DFT results

formula & symmetry & functional & shear modulus (VRH average) [GPa] & Hill-averaged Young's modulus [GPa] \\
\hline
Ge2 N4 Sn1 & P2₁/m, no. 11 & SevenNet-l3i5 (machine-learned potential) & 50.71 & 136.3 \\